DFT results

| Crystal | Space group | Method | Remark | Total magnetic moment per atom [μB/atom] |
|---|---|---|---|---|
| trigonal ZrSnSe₄ | P3̄m1 | rev-vdW-DF2 | - | 0.0 |
| tetragonal PdIn₃Sn₄ | I4/mmm | r2SCAN+rVV10 | - | 0.0 |
| tetragonal Sc₂Mg₂Zn | I4/mmm | r2SCAN+rVV10 | - | 0.0 |
| hexagonal Dy₂O₃ | - | r2SCAN+rVV10 | 4f moments left out | 0.0 |